Formula  Symmetry  Case  Theory  Result
θ-aluminum oxide  -  (001) plane strained biaxially by +2%, remaining dimensions unchanged  revPBE+D3(BJ)  orientationally averaged effective hole mass (harmonic average) 4.119 m₀; E(ε) − E(0) 10.28 meV per atom; ⟨σ∥⟩ (tension positive) 8.518 GPa
monoclinic HfW₃O₈  C2/m  -  PBE  density ρ 10.15 g/cm3; mean nearest-neighbour (NN) spacing 1.998 Å; lattice parameter a 9.974 Å; length of lattice vector b 5.644 Å; c-axis lattice parameter 4.990 Å; cell angle beta (conventional cell) 90.61 deg
MgGeSi2O6  R3  -  rev-vdW-DF2  enthalpy of formation -2.5 eV per atom
cubic NiCo₂Se₄  Fd3̄m  -1% biaxial strain parallel to (001)  PBEsol  calculated bandgap 0.0 eV